Simulation summary

DFT (r2SCAN) run on KWO3 (Pm-3m), along: 1 0 0 finished: ideal tensile strength along a cube axis = 33.7 GPa, tensile strain at the peak stress = 20 %
DFT (r2SCAN) run on Ir3 O11 Sm3 (Pn-3, No. 201), along: 1 0 0 finished: ideal tensile strength along a cube axis = 24.3 GPa, tensile strain at the peak stress = 20 %
DFT (r2SCAN) run on Cu8 Si1 (F-43m, No. 216), along: 1 0 0 finished: ideal tensile strength along a cube axis = 20.9 GPa, tensile strain at the peak stress = 23 %